DFT results

formula, space group, functional, states at the Fermi level [per eV per atom]
intermetallic Mg4Ni, "Ibam, #72", r²SCAN, 0.35
strontium niobium oxide (Sr6Nb7O21), "R-3, #148", r²SCAN, 0.22
barium palladium hydride (BaPdH4), "Cmcm, #63", r²SCAN, 0.25
thallium chromium neptunium selenide (Tl3Cr2NpSe6), "C2/m, #12", r2SCAN+rVV10, 0.18
AgZn3Ga, Cmcm, r²SCAN, 0.20
intermetallic CaPd5Bi2, "I4/mmm, #139", r²SCAN, 0.45
intermetallic TaVWMo, "F-43m, #216", r²SCAN, 0.85
intermetallic Y2Pt2Au, "P4/mbm, #127", r²SCAN, 0.53
CoAl5, Pmma, r²SCAN, 0.28
magnesium copper silicide (MgCu3Si2), "Immm, #71", r²SCAN, 0.27
InSn2Bi, I-42d, r2SCAN+rVV10, 0.11
vanadium aluminum tin carbide (V4AlSnC2), "P-6m2, #187", r²SCAN, 0.51
intermetallic Ta5W4Ru, "P4/mmm, #123", r²SCAN, 0.47
LaCu9Al4, I4/mcm, r²SCAN, 0.44
Y5Ge3C, "P6_3/mcm, #193", r²SCAN, 0.70
praseodymium magnesium germanide (Pr4Mg5Ge6), "Cmc2_1, #36", r²SCAN, 0.088